DFT results

formula, symmetry, system, theory, result
ScZr2Al6, No. 191, -, PET-OMat-S (machine-learned potential), lowest optical phonon at the zone centre (negative if imaginary) 117.5 cm⁻¹
Ba2Mg2Se3S, No. 25, -, GGA-PBEsol, mean electron mass 0.49 electron masses
K3BO3, P63/m, on the lattice of Tl3BO3, r²SCAN, mean distance to the nearest neighbour 1.837 Å; mean distance from the K site to its 3 nearest neighbours 2.558 Å
BaAgBiTe3, No. 11, -, r2SCANh, theoretical smallest direct gap 1.461 eV
Lu2Se3 (lutetium(III) selenide), No. 15, -, HSE, theoretical smallest direct gap 2.232 eV; energy relative to the R-3c structure -1.08 meV/atom
Al2CO, P-4m2, +1% biaxial strain in the (001) plane, PET-OMAD-S (machine-learned potential), volume 11.0 Å³ per atom
CoPt4Ni, No. 123, "uniaxial ε_[100] = +2.25%, ε⊥ = 0", GGA-PBEsol, theoretical band gap 0.00 eV
Li2LuAlO4, I-42m, -, GGA-PBEsol, shear modulus (Hill average) 35.01 GPa; Young's modulus (Hill average) 94.49 GPa; elastic constant C11 314.1 GPa; elastic constant C12 85.60 GPa; elastic constant C13 76.64 GPa